formula, symmetry, theory, worst-axis resistivity scaling figure of merit ρ0 × λ [×10⁻¹⁶ Ω m²]
Sr2Ir3PdGe4, P-4m2, r2SCAN meta-GGA, 47.2